Simulation summary

## amorphous Ga-Zn oxide (Ga:Zn = 1:1), O atom (bonded to 2 Ga and 2 Zn; 3.83 Å from the defect) at interstitial H (charge -1; as a hydroxyl; nearest metals Zn at 2.2 Å, Ga at 2.5 Å, Zn at 2.5 Å, Zn at 2.7 Å and Ga at 3.0 Å)
HSE06 on r2SCAN geometries results
remark: such values missed their lab check; a learned potential made the glass; metals trap two of the electrons; the sign means little, as η is near 1
quadrupole coupling C_Q of ¹⁷O: -3.42 MHz

## SiHCl$_2$ adsorbed on the CH$_3$O-precovered Si-terminated NbSi$_2$(10-12) surface (7.8 CH$_3$O/nm²), slab cell with a surface area of 1.53 nm²
rev-vdW-DF2 results
remark: the surface itself rearranges
net Bader charge on the adsorbate: -0.63 e
work function change on adsorption: 0.53 eV
highest harmonic wavenumber of the adsorbate: 2153 cm-1

## gaseous CF3C≡CF, name: tetrafluoropropyne
G0W0@ωB97X-D3(BJ)//ωB97X-D3(BJ) results
remark: not checked against measurements
binding energy of occupied level 13 (counted from the highest, with levels of like energy grouped): 41.2 eV
binding energy of occupied level 14 (counted from the highest, with levels of like energy grouped): 41.3 eV

## CH2CCH adsorbed on Ni/Si-terminated NiSi(111) precovered with 13.0 O per nm², 1.16 nm² cell
rev-vdW-DF2 results
remark: the surface itself rearranges; the layer rearranges into a lower form than its reference; an adsorbed state may be short-lived; the layer has a lower arrangement that the search missed; may include a further rebuilding of the surface
shortest bond from adsorbate C to surface Si: 1.86 Å
shortest bond from adsorbate C to surface Ni: 2.09 Å
longest C-C bond length within the adsorbate: 1.50 Å

## gas-phase reaction MoH2Cp2 + Si(NH2)(OSiH3)3 → MoH(NHSi(OSiH3)3)Cp2 + H2, second reactant: a molecular model of an amino group on oxide; surface modeled: silicon oxynitride
ωB97M-V//ωB97X-D3(BJ) results
Eckart tunneling factor at the highest transition state (100 °C): 2.6
Eckart tunneling factor at the highest transition state (200 °C): 1.7
Eckart tunneling factor at the highest transition state (300 °C): 1.4
Eckart tunneling factor at the highest transition state (400 °C): 1.3

## amorphous indium-gallium oxide (2:1 In:Ga), In atom (bonded to 6 O; 3.73 Å from the defect) at an O vacancy (charge 0; the missing O was bonded to 1 In and 2 Ga; nearest metals In at 1.8 Å, Ga at 1.8 Å, Ga at 2.7 Å, Ga at 3.0 Å and In at 3.6 Å)
HSE06 on r2SCAN geometries results
remark: such values missed their lab check, which had only other elements; a learned potential made the glass; the structure isn't a minimum in HSE06; it may ionize in a larger cell
quadrupole coupling C_Q of ¹¹⁵In: -129 MHz

## O-adsorbed NiAl(110) (θ = 26.0 O/nm², initially adsorbate-free surface), removal of one surface atom as AlO(g), 0.92 nm² slab cell
RPBE//r2SCAN+rVV10 results
remark: not checked against measurements; a rebuilt layer, which a real surface needn't reach; an upper bound; its electronic state is in doubt
removal energy (at the easiest site found, with any ligands taken from the surface): 6.82 eV

## Ru in place of one Si atom in the top plane of the Si/Ti-terminated TiSi(210) surface, axes b < c < a
BEEF-vdW on rescaled rev-vdW-DF2 geometries results
remark: the same calculation in rev-vdW-DF2 missed its lab check on pure metals
substitution energy (Ru taken from solid Ru, Si returned to solid Si): 1.54 eV
segregation energy (from the like site 5.0 Å deep, negative if this site is favored): -0.02 eV

## alpha-quartz SiO$_2$, pair made of fluorine replacing oxygen and hafnium replacing silicon, charge 0, spin 1/2, about C1 symmetry, nucleus: O with 2 Si at 1.62 Å, 1.62 Å from the atom with the most spin, the higher in isotropic coupling's size of 2 such
HSE06 results
remark: this charge is never the stable one
net p spin on the atom (in its PAW sphere): 0.077 electrons

## amorphous SiO$_2$ with a monoclinic HfO$_2$(001) overlayer, O atom (bonded to 2 Si at 1.64 Å with an angle of 136°; 4.6 Å from the defect's centre; 4.1 Å into the amorphous SiO2 from the other interface) at an O vacancy (charge 0; 6.2 Å into the amorphous SiO2 from the interface) in a stack
HSE06 ΔSCF results
remark: atoms' shifts narrowly missed their lab check; one small model of the interface; includes this model's interface dipole
core-level O 1s binding-energy shift (relative to the mean line inside the monoclinic HfO2 without the defect): 1.76 eV

## (001)-oriented polar orthorhombic Hf$_{0.5}$Zr$_{0.5}$O$_2$ (space group Pca2_1) between short-circuited oxygen-terminated RuO$_2$(100) electrodes, 8 cation planes thick, ordered alloy, rutile RuO2 strained to fit the film, abrupt single-domain model, polarization counted from cubic fluorite, with 1/2 O added for each outermost cation at its top interface, polarized away from the top interface
LDA on r2SCAN+rVV10 geometries results
remark: not checked against measurements; the film became distorted at an interface; the reference film became distorted at an interface; includes any change in the interface's reconstruction
energy change from the stoichiometric interface (relative to O2 at 0 K, uncorrected): 0.20 eV per O added

## gaseous RhCp(CNMe), name: (cyclopentadienyl)(methyl isocyanide)rhodium
binary-encounter-Bethe (BEB) theory on G0W0 levels//ωB97X-D3(BJ) results
remark: not checked against measurements; a ground state's spin is unsure
total electron-impact ionization cross section at 50 eV: 27.0 Å²
total electron-impact ionization cross section at 70 eV: 28.1 Å²
total electron-impact ionization cross section at 100 eV: 27.2 Å²
total electron-impact ionization cross section at 200 eV: 21.5 Å²
total electron-impact ionization cross section at 500 eV: 12.6 Å²
total electron-impact ionization cross section at 1000 eV: 7.67 Å²